CaMnSiO<sub>4</sub> (Cmcm) by r2SCAN + SOC => magnetocrystalline anisotropy constant 0.023 MJ/m³, magnetocrystalline anisotropy (MCA) 0.013 meV per magnetic atom
Ti<sub>2</sub>MnFe (P4/mmm) by DFT (r2SCAN) => elastic constant C<sub>13</sub> 26.2 GPa, elastic constant C<sub>33</sub> 73.6 GPa
Sr3Ir2H12 (P-3m1) by DFT (r2SCAN) => V<sub>zz</sub>(Ir) 0.058 ×10²¹ V/m², (V<sub>xx</sub> − V<sub>yy</sub>)/V<sub>zz</sub> at the Ir site 0.00, Ir quadrupolar coupling constant C<sub>Q</sub> (absolute value) 1.14 MHz, highest Ir NQR frequency 0.569 MHz
CaVOS<sub>2</sub> (C2/m) by DFT (r2SCAN) => ρλ figure of merit along the worst transport axis 168 ×10⁻¹⁶ Ω m²